DFT results

transition-state theory on r²SCAN+rVV10 predicts that the reaction O-H* + Hf(OiPr)4 → O-Hf(OiPr)3* + iPrOH (Hf(OiPr)4 = tetraisopropoxohafnium) at a full inhibitor layer of bis(dimethylamino)dimethylsilane (bound by SiMe2(NMe2)2 + H* → SiC4H12N* + C2H7N; 1.7 per nm²) on amorphous HfO2 with 6.7 OH per nm² (1.19 nm² cell, gas at 10 Pa) (remark: not checked against measurements; a surface atom is drawn up, over an unknown barrier; one patch of a glass that a learned potential made; with estimated vibrations) has an Arrhenius activation energy of the gaseous product's desorption step, 250 °C of 0.73 eV, a log10 of the product desorption prefactor in s⁻¹ (250 °C) of 17.4 and a log10 k_des (k_des in s⁻¹) for the gaseous product at 250 °C of 10.4.

transition-state theory on r²SCAN+rVV10 predicts that the reaction [C6H6N]* + ZnEt2 → Et* + [C6H6N]ZnEt (ZnEt2 = diethylzinc) at a full inhibitor layer of aniline (bound by aniline → C6H6N* + ½ H2; 4.5 per nm²) on bare TiN(100) (1.78 nm² cell, gas at 10 Pa) (remark: not checked against measurements; from a constrained structure, not a true saddle; with estimated vibrations) has an Arrhenius activation energy at 250 °C, relative to the adsorbed state of 1.88 eV, a log10 of the frequency factor for reaction of the adsorbed molecule in s⁻¹ at 250 °C of 13.3, a log10(k/s⁻¹) from the adsorbed state at 250 °C of -4.7, a decadic logarithm of the reverse reaction rate constant, k in s⁻¹, at 250 °C of 12.6 and a log10 of the fraction of impinging molecules that react at 250 °C of -18.0.

transition-state theory on rev-vdW-DF2//r²SCAN+rVV10 predicts that the reaction [C4H3S]* + Ru(tmm)(CO)3 → [C4H3S]Ru(tmm)(CO)2* + CO (Ru(tmm)(CO)3 = tricarbonyl(trimethylenemethane)ruthenium) at a full inhibitor layer of thiophene (bound by thiophene → C4H3S* + ½ H2; 4.7 per nm²), less one molecule per cell, on bare copper(111) (in-plane cell area 1.48 nm², pressure of the gas 10 Pa) (remark: not checked against measurements; an unconfirmed saddle; the separated products may be too high; with estimated vibrations) has a log10 of the net turnover frequency in s⁻¹ at 150 °C, neglecting competing reactions of -18.9, a log10 of the net turnover frequency in s⁻¹ at 250 °C, neglecting competing reactions of -15.5 and a log10 of the net turnover frequency in s⁻¹ at 350 °C, neglecting competing reactions of -13.2.

HSE06-D3(BJ)//r²SCAN+rVV10 gives the reaction N-H* + Hf(MeCp)2Me(OMe) → N-Hf(MeCp)2Me* + MeOH (Hf(MeCp)2Me(OMe) = methoxo(methyl)bis(methylcyclopentadienyl)hafnium) on NH2-covered SiO2(101) in the α-cristobalite phase with an areal density of 4.9 NH2/nm² (cell footprint 1.63 nm²) (remark: not checked against measurements; the gaseous product is hardly bound there; the slab has a lower form; the surface is metastable, as it has a lower form) a reaction energy to the adsorbed products, relative to the separated reactants of 0.19 eV.

transition-state theory on rev-vdW-DF2//r²SCAN+rVV10 gives bis(cyclopentadienyl)dihydridomolybdenum adsorbed on a full inhibitor layer of butanethiol (bound by BuSH → C4H9S* + ½ H2; 6.1 per nm²) on bare W(110) (1.48 nm² cell, gas at 10 Pa) (remark: not checked against measurements; with estimated vibrations) a lg θeq for molecular adsorption at 250 °C, with no reactions considered of -10.9.

r²SCAN+rVV10 predicts that the reaction HfCp2Me2 → Hf(C5H5)Me2* + C5H5* (HfCp2Me2 = bis(cyclopentadienyl)dimethylhafnium) at a full inhibitor layer of 3-hexyne (bound by hexyne → C6H9* + ½ H2; 3.2 per nm²) on bare ruthenium(0001) (cell footprint 1.57 nm²) (remark: not checked against measurements; from a constrained structure, not a true saddle) has an ETS relative to the separated reactants of 3.46 eV and a barrier height measured from the adsorbed state of 4.14 eV.